formula	system	functional	remark	highest occupied level of the slab relative to the vacuum level before reaction [eV]	slab LUMO energy vs. vacuum before the reaction step [eV]
β-Si3N4(0001) with 6.0 × 10¹⁴ OH/cm² and 6.0 × 10¹⁴ NH/cm²	etch step (*N)2(*NH)SiF + HF(g) → (*N)2SiF2···*NH2 (HF adding across the Si-N back bond (to *NH)), 1.50 nm² cell	r2SCAN+rVV10	one edge is a state of the slab's back; the surface is metastable, as it has a lower form	-6.56	-1.94